First-principles data

| Compound | System | Theory | Remark | Result |
|---|---|---|---|---|
| amorphous 1:3:6 indium-gallium-zinc oxide | Ga atom (bonded to 4 O; 2.92 Å from the defect) at an O vacancy holding one H (charge +1; as H on metal; the missing O was bonded to 1 In, 2 Ga and 1 Zn; nearest metals Ga at 1.8 Å, Zn at 1.9 Å, In at 2.6 Å, Ga at 2.9 Å and Ga at 3.3 Å) | r2SCAN meta-GGA | not checked against measurements; a learned potential made the glass; includes a lasting rearrangement of the glass; without the cell's charged background, about 0.2 eV higher per unit of positive charge; with the core hole its sign may differ | initial-state Ga 1s binding-energy shift (relative to its element's mean in the defect-free film) -0.05 eV; initial-state Ga 1s binding-energy shift (relative to the same atom without the defect) -0.17 eV |
| low-density amorphous structure of InGaZnO$_4$ at 5.53 grams per cubic centimetre | Ga atom (bonded to 4 O; 3.94 Å from the defect) at interstitial H (charge -1; as H on metal; nearest metals In at 1.7 Å, Zn at 2.7 Å, In at 2.7 Å, Zn at 3.9 Å and Ga at 3.9 Å) | r2SCAN meta-GGA | not checked against measurements; a learned potential made the glass; usually not the lowest form at this charge; includes a lasting rearrangement of the glass; without the cell's charged background, about 0.2 eV higher per unit of positive charge; with the core hole its sign may differ | initial-state Ga 1s binding-energy shift (relative to its element's mean in the defect-free film) 0.13 eV; initial-state Ga 1s binding-energy shift (relative to the same atom without the defect) -0.07 eV |
| amorphous gallium-zinc oxide (1:1 Ga:Zn) | Ga atom (bonded to 4 O; 2.63 Å from the defect) at interstitial H (charge +1; as a hydroxyl; nearest metals Ga at 2.3 Å, Zn at 2.3 Å, Ga at 2.4 Å, Ga at 2.6 Å and Zn at 2.8 Å) | r2SCAN meta-GGA | not checked against measurements; a learned potential made the glass; without the cell's charged background, about 0.2 eV higher per unit of positive charge; with the core hole its sign may differ | initial-state Ga 1s binding-energy shift (relative to its element's mean in the defect-free film) 0.22 eV; initial-state Ga 1s binding-energy shift (relative to the same atom without the defect) 0.30 eV |
| amorphous indium-gallium oxide (3:1 In:Ga) | Ga atom (neighbours O at 1.87, 1.91, 1.98, 1.99 and 2.02 Å; nearest metal Ga at 3.03 Å), undefected host, quenched structure no. 1 | r2SCAN meta-GGA | not checked against measurements; a learned potential made the glass | initial-state Ga 1s binding-energy shift (relative to its element's mean in the defect-free film) -0.21 eV |
| amorphous 1:3:2 indium-gallium-zinc oxide | Ga atom (bonded to 4 O; 3.29 Å from the defect) at an O vacancy holding two H (charge 0; as two H on metals; the missing O was bonded to 1 In, 1 Ga and 2 Zn; nearest metals Zn at 1.7 Å, Ga at 1.9 Å, Zn at 2.3 Å, In at 2.4 Å and Zn at 3.5 Å) | r2SCAN meta-GGA | not checked against measurements; a learned potential made the glass; with the core hole its sign may differ | initial-state Ga 1s binding-energy shift (relative to its element's mean in the defect-free film) 0.34 eV; initial-state Ga 1s binding-energy shift (relative to the same atom without the defect) -0.02 eV |
| amorphous 4:2:3 indium-gallium-zinc oxide | Ga atom (bonded to 4 O; 3.79 Å from the defect) at interstitial H (charge -1; as H on metal; nearest metals In at 1.8 Å, In at 2.0 Å, Ga at 2.1 Å, In at 2.6 Å and In at 3.5 Å) | r2SCAN meta-GGA | not checked against measurements; a learned potential made the glass; usually not the lowest form at this charge; without the cell's charged background, about 0.2 eV higher per unit of positive charge; with the core hole its sign may differ | initial-state Ga 1s binding-energy shift (relative to its element's mean in the defect-free film) -0.02 eV; initial-state Ga 1s binding-energy shift (relative to the same atom without the defect) -0.12 eV |
| amorphous Ga$_2$O$_3$ | Ga atom (bonded to 5 O; to 4 O without the defect; 3.18 Å from the defect) at an O vacancy holding one H (charge -1; as H on metal; the missing O was bonded to 4 Ga; nearest metals Ga at 1.9 Å, Ga at 2.1 Å, Ga at 2.2 Å, Ga at 2.3 Å and Ga at 3.2 Å) | r2SCAN meta-GGA | not checked against measurements; a learned potential made the glass; metals trap two of the electrons, and in HSE06 such forms are almost never as stable as charge +1; without the cell's charged background, about 0.2 eV higher per unit of positive charge; with the core hole its sign may differ | initial-state Ga 1s binding-energy shift (relative to its element's mean in the defect-free film) -0.14 eV; initial-state Ga 1s binding-energy shift (relative to the same atom without the defect) -0.21 eV |
| amorphous gallium-zinc oxide (1:2 Ga:Zn) | Ga atom (bonded to 4 O; 2.96 Å from the defect) at an O vacancy holding one H (charge +1; as H on metal; the missing O was bonded to 2 Ga and 1 Zn; nearest metals Ga at 1.7 Å, Zn at 2.9 Å, Ga at 3.0 Å, Zn at 3.4 Å and Zn at 3.4 Å) | r2SCAN meta-GGA | not checked against measurements; a learned potential made the glass; without the cell's charged background, about 0.2 eV higher per unit of positive charge; with the core hole its sign may differ | initial-state Ga 1s binding-energy shift (relative to its element's mean in the defect-free film) 0.33 eV; initial-state Ga 1s binding-energy shift (relative to the same atom without the defect) 0.00 eV |
| amorphous 1:1:4 indium-gallium-zinc oxide | Ga atom (with a share of the trapped electrons; neighbours O at 1.81, 1.87 and 1.88 Å; nearest metal Ga at 2.71 Å; 1.64 Å from the defect) at an O vacancy (charge 0; the missing O was bonded to 2 Ga and 1 Zn; nearest metals Ga at 1.4 Å, Ga at 1.6 Å, Zn at 1.7 Å, Ga at 3.1 Å and Ga at 3.5 Å) | r2SCAN meta-GGA | not checked against measurements; a learned potential made the glass; with the core hole its sign may differ | initial-state Ga 1s binding-energy shift (relative to its element's mean in the defect-free film) 0.26 eV; initial-state Ga 1s binding-energy shift (relative to the same atom without the defect) 0.42 eV |
| amorphous In-Ga-Zn oxide (In:Ga:Zn = 2:2:1) | Ga atom (neighbours O at 1.88, 1.91, 1.97 and 2.00 Å; H at 1.75 Å; nearest metal Zn at 2.71 Å; 1.75 Å from the defect) at interstitial H (charge -1; as H on metal; nearest metals Ga at 1.8 Å, Zn at 1.9 Å, In at 2.0 Å, Ga at 3.3 Å and Zn at 3.7 Å) | r2SCAN meta-GGA | not checked against measurements; a learned potential made the glass; usually not the lowest form at this charge; without the cell's charged background, about 0.2 eV higher per unit of positive charge; with the core hole its sign may differ | initial-state Ga 1s binding-energy shift (relative to its element's mean in the defect-free film) 0.45 eV; initial-state Ga 1s binding-energy shift (relative to the same atom without the defect) 0.22 eV |
| amorphous 3:1:1 indium-gallium-zinc oxide | Ga atom (bonded to 5 O; 3.55 Å from the defect) at interstitial H (charge +1; as a hydroxyl; nearest metals In at 2.4 Å, In at 2.5 Å, In at 2.6 Å, Ga at 3.1 Å and In at 3.1 Å) | r2SCAN meta-GGA | not checked against measurements; a learned potential made the glass; without the cell's charged background, about 0.2 eV higher per unit of positive charge; with the core hole its sign may differ | initial-state Ga 1s binding-energy shift (relative to its element's mean in the defect-free film) 0.11 eV; initial-state Ga 1s binding-energy shift (relative to the same atom without the defect) 0.09 eV |
| amorphous In-Ga oxide (In:Ga = 1:1) | Ga atom (bonded to 4 O; 1.69 Å from the defect) at an O vacancy (charge +2; the missing O was bonded to 1 In and 2 Ga; nearest metals Ga at 1.7 Å, Ga at 1.8 Å, In at 2.1 Å, Ga at 3.0 Å and Ga at 3.2 Å) | r2SCAN meta-GGA | not checked against measurements; a learned potential made the glass; without the cell's charged background, about 0.2 eV higher per unit of positive charge; with the core hole its sign may differ | initial-state Ga 1s binding-energy shift (relative to its element's mean in the defect-free film) -0.22 eV; initial-state Ga 1s binding-energy shift (relative to the same atom without the defect) -0.23 eV |
| amorphous gallium-zinc oxide (5:1 Ga:Zn) | Ga atom (bonded to 4 O; to 5 O without the defect; 2.30 Å from the defect) at an O vacancy (charge 0; the missing O was bonded to 3 Ga; nearest metals Ga at 1.6 Å, Ga at 1.6 Å, Ga at 2.3 Å, Ga at 3.3 Å and Ga at 3.7 Å) | r2SCAN meta-GGA | not checked against measurements; a learned potential made the glass; with the core hole its sign may differ | initial-state Ga 1s binding-energy shift (relative to its element's mean in the defect-free film) -0.04 eV; initial-state Ga 1s binding-energy shift (relative to the same atom without the defect) 0.17 eV |
| amorphous In-Ga oxide (In:Ga = 1:5) | Ga atom (bonded to 4 O; 3.12 Å from the defect) at interstitial H (charge -1; as a hydroxyl; nearest metals Ga at 2.5 Å, Ga at 2.5 Å, Ga at 2.7 Å, Ga at 3.0 Å and Ga at 3.1 Å) | r2SCAN meta-GGA | not checked against measurements; a learned potential made the glass; metals trap two of the electrons, and in HSE06 such forms are almost never as stable as charge +1; includes a lasting rearrangement of the glass; without the cell's charged background, about 0.2 eV higher per unit of positive charge; with the core hole its sign may differ | initial-state Ga 1s binding-energy shift (relative to its element's mean in the defect-free film) 0.31 eV; initial-state Ga 1s binding-energy shift (relative to the same atom without the defect) 0.04 eV |
| amorphous 2:1:3 indium-gallium-zinc oxide | Ga atom (bonded to 4 O; 3.68 Å from the defect) at interstitial H (charge -1; as a hydroxyl; nearest metals Zn at 2.4 Å, Zn at 2.6 Å, In at 2.7 Å, In at 2.7 Å and Zn at 2.8 Å) | r2SCAN meta-GGA | not checked against measurements; a learned potential made the glass; it may ionize in a larger cell; metals trap two of the electrons, and in HSE06 such forms are almost never as stable as charge +1; includes a lasting rearrangement of the glass; without the cell's charged background, about 0.2 eV higher per unit of positive charge; with the core hole its sign may differ | initial-state Ga 1s binding-energy shift (relative to its element's mean in the defect-free film) 0.04 eV; initial-state Ga 1s binding-energy shift (relative to the same atom without the defect) -0.09 eV |
| amorphous gallium-zinc oxide (2:1 Ga:Zn) | Ga atom (with a share of the trapped electrons; neighbours O at 1.91, 2.02 and 2.04 Å; nearest metal Zn at 2.63 Å; 1.41 Å from the defect) at an O vacancy holding one H (charge -1; as H on metal; the missing O was bonded to 2 Ga and 1 Zn; nearest metals Ga at 1.4 Å, Zn at 1.5 Å, Ga at 2.1 Å, Zn at 3.1 Å and Ga at 3.3 Å) | r2SCAN meta-GGA | not checked against measurements; a learned potential made the glass; metals trap two of the electrons, and in HSE06 such forms are almost never as stable as charge +1; without the cell's charged background, about 0.2 eV higher per unit of positive charge; with the core hole its sign may differ | initial-state Ga 1s binding-energy shift (relative to its element's mean in the defect-free film) -0.30 eV; initial-state Ga 1s binding-energy shift (relative to the same atom without the defect) -0.19 eV |
| amorphous 5:1:3 indium-gallium-zinc oxide | Ga atom (neighbours O at 1.94, 1.97, 2.00, 2.02, 2.06 and 2.20 Å; nearest metal Zn at 2.87 Å), undefected host, quenched structure no. 4 | r2SCAN meta-GGA | not checked against measurements; a learned potential made the glass | initial-state Ga 1s binding-energy shift (relative to its element's mean in the defect-free film) -0.16 eV |
| amorphous indium-gallium oxide (2:1 In:Ga) | Ga atom (bonded to 4 O; 3.37 Å from the defect) at an O vacancy (charge 0; the missing O was bonded to 3 In and 1 Ga; nearest metals In at 1.7 Å, In at 2.0 Å, Ga at 2.2 Å, In at 2.7 Å and Ga at 3.3 Å) | r2SCAN meta-GGA | not checked against measurements; a learned potential made the glass; includes a lasting rearrangement of the glass; with the core hole its sign may differ | initial-state Ga 1s binding-energy shift (relative to its element's mean in the defect-free film) 0.36 eV; initial-state Ga 1s binding-energy shift (relative to the same atom without the defect) 0.22 eV |
| amorphous 1:2:1 indium-gallium-zinc oxide | Ga atom (bonded to 4 O; 3.33 Å from the defect) at an O vacancy holding one H (charge -1; as H on metal; the missing O was bonded to 1 In, 1 Ga and 1 Zn; nearest metals In at 2.0 Å, Zn at 2.1 Å, Ga at 2.6 Å, Ga at 3.2 Å and Zn at 3.5 Å) | r2SCAN meta-GGA | not checked against measurements; a learned potential made the glass; metals trap two of the electrons, and in HSE06 such forms are almost never as stable as charge +1; includes a lasting rearrangement of the glass; without the cell's charged background, about 0.2 eV higher per unit of positive charge; with the core hole its sign may differ | initial-state Ga 1s binding-energy shift (relative to its element's mean in the defect-free film) -0.07 eV; initial-state Ga 1s binding-energy shift (relative to the same atom without the defect) -0.17 eV |
| amorphous In-Ga-Zn oxide (In:Ga:Zn = 2:1:1) | Ga atom (bonded to 6 O; 3.97 Å from the defect) at an O vacancy holding two H (charge 0; as two H on metals; the missing O was bonded to 4 In; nearest metals In at 1.9 Å, In at 2.4 Å, In at 2.6 Å, In at 3.5 Å and In at 3.6 Å) | r2SCAN meta-GGA | not checked against measurements; a learned potential made the glass; includes a lasting rearrangement of the glass; with the core hole its sign may differ | initial-state Ga 1s binding-energy shift (relative to its element's mean in the defect-free film) 0.14 eV; initial-state Ga 1s binding-energy shift (relative to the same atom without the defect) 0.27 eV |
| amorphous In-Ga-Zn oxide (In:Ga:Zn = 3:1:2) | Ga atom (bonded to 4 O; 3.88 Å from the defect) at an O vacancy (charge +2; the missing O was bonded to 3 In and 1 Ga; nearest metals Ga at 2.2 Å, In at 2.3 Å, In at 2.4 Å, In at 2.5 Å and Zn at 3.2 Å) | r2SCAN meta-GGA | not checked against measurements; a learned potential made the glass; without the cell's charged background, about 0.2 eV higher per unit of positive charge; with the core hole its sign may differ | initial-state Ga 1s binding-energy shift (relative to its element's mean in the defect-free film) 0.41 eV; initial-state Ga 1s binding-energy shift (relative to the same atom without the defect) 0.12 eV |
| amorphous 2:1:2 indium-gallium-zinc oxide | Ga atom (bonded to 4 O; to 5 O without the defect; 2.97 Å from the defect) at interstitial H (charge -1; as H on metal; nearest metals Zn at 1.8 Å, In at 1.8 Å, Zn at 3.0 Å, Ga at 3.0 Å and In at 3.0 Å) | r2SCAN meta-GGA | not checked against measurements; a learned potential made the glass; usually not the lowest form at this charge; includes a lasting rearrangement of the glass; without the cell's charged background, about 0.2 eV higher per unit of positive charge; with the core hole its sign may differ | initial-state Ga 1s binding-energy shift (relative to its element's mean in the defect-free film) 0.26 eV; initial-state Ga 1s binding-energy shift (relative to the same atom without the defect) 0.16 eV |